Calculations on Ta2Ni (I4/mmm) with revTPSS yield a near-Fermi-level density of states (DOS, window half-width ≈ 0.2 eV) of 0.962 states/eV per atom and a mean Fermi velocity ⟨vF⟩ of 3.821 10⁵ m/s.
With EV93, we obtain for Cu2 F1 N1 (I41/amd, tetragonal) a near-Fermi-level density of states (DOS, window half-width ≈ 0.2 eV) of 0.827 states/eV per atom.
With HSE03, we obtain for Mn7 Pd3 (C2/m, monoclinic) a near-Fermi-level density of states (DOS, window half-width ≈ 0.2 eV) of 0.417 states/eV per atom, a spin polarization around the Fermi energy of -45.72 % and a maximum site-projected spin moment of 4.083 μ_B.
With PBEsol, we obtain for La2PdAs2 (P63/mmc) (+3% biaxial strain in the (0001) plane) a near-Fermi-level density of states (DOS, window half-width ≈ 0.2 eV) of 0.126 states/eV per atom, an energy difference ΔE with respect to the unstrained lattice of 22.28 meV per atom and a direction-averaged in-plane stress σip (positive for tension) of 4.774 GPa.
Calculations on Au2 Cu1 Sb4 (R-3m, rhombohedral) with r²SCAN yield a near-Fermi-level density of states (DOS, window half-width ≈ 0.2 eV) of 0.411 states/eV per atom.
Calculations on In2 Se2 Sn1 Te2 (I-4m2, tetragonal) with PBEsol (remark: doubtful) yield a near-Fermi-level density of states (DOS, window half-width ≈ 0.2 eV) of 0.306 states/eV per atom.
With r²SCAN, we obtain for O6 Ru1 Ti2 (P312, trigonal) (biaxially strained by +1.5% in the (0001) plane) a near-Fermi-level density of states (DOS, window half-width ≈ 0.2 eV) of 0.311 states/eV per atom, a spin polarization around the Fermi energy of -99.93 %, a maximum site-projected spin moment of 1.385 μ_B, an energy difference ΔE with respect to the unstrained lattice of 5.043 meV per atom and a direction-averaged in-plane stress σip (positive for tension) of 5.384 GPa.
Calculations on C3 In4 (R-3m, rhombohedral) with SOGGA yield a near-Fermi-level density of states (DOS, window half-width ≈ 0.2 eV) of 0.047 states/eV per atom.